1. La3Pd5Si in Imma: DFT (r2SCAN) density of states at the Fermi level 0.47 per eV per atom
2. Y12Ni5Al in Immm: DFT (r2SCAN) absorption cross section per unit volume of a small sphere in water from 400 to 700 nm 18 μm²/μm³, absorption cross section per unit volume of a small sphere in water from 700 to 1350 nm 5.2 μm²/μm³
3. CoGa in C2/m: DFT (r2SCAN) C44 115 GPa, C55 60.4 GPa, C66 95.6 GPa, C15 31.0 GPa, C25 15.6 GPa, C35 -21.8 GPa
4. SrPdAl2 in Cmcm: DFT (r2SCAN) spectral reflectance R(λ) at 450 nm 42 %, spectral reflectance R(λ) at 550 nm 43 %, spectral reflectance R(λ) at 633 nm 57 %, spectral reflectance R(λ) at 650 nm 59 %